First-principles data

According to r2SCAN+rVV10, ScTe₅ (Cm, monoclinic) has an exfoliation energy (E_exf) of 26.7 meV/Å^2, an exfoliation energy per atom of 95 meV/atom, a monolayer density of states at the Fermi level of 0.22 per eV per atom, a vacuum potential jump across the isolated layer of 0.92 eV and a geometric thickness of one layer (without vdW radii) of 5.58 Å.
At the r2SCAN meta-GGA level, a (021)-oriented surface of PtGeSe (Pca2₁, orthorhombic) (top layer Se, then Pt, a half-occupied layer of Ge, Se, Pt, 2 Ge and Se) shows a WF of 4.82 eV.